W2MoAl3N6 (P3m1), Ru at the Mo position (Ru_Mo), 1 out of 4
functional: DFT (r2SCAN)
remark: doubtful: the cells may differ in a second way, such as a distortion that only some of them made, so their differences needn't come from the stated change
density of states within about 0.4 eV of the Fermi level: 0.232 states/eV per atom
spin polarisation near the Fermi level: -10.27 %
net spin moment of the cell: 3.089 μB
largest spin moment on one atom: 0.416 μB

Pb6S2SeTe3 (C2/m), (010) surface, 19.7 Å film
functional: HISS
ionization energy: 4.9 eV

MnFe2Ga(100) (Immm), thickness t = 8.8 Å
functional: DFT-PBEsol
net moment: 1.7 μB/atom

CuAlSeTe (Cc)
functional: hybrid DFT (HSE06)
energy of formation: -0.6 eV/atom